Computed values

crystal; symmetry; method; formation energy [eV atom⁻¹]
Cs₃NiO₂(O₂)₂; P1̄; r²SCAN+U; -1.11
Mn₃Ni₆Tl; I4/mmm; r²SCAN+rVV10; -0.05
Li₂AuP; Cmcm; HSEsol; -0.61
CuPt₁₁O₁₆; P4̄2m; r²SCAN; -0.57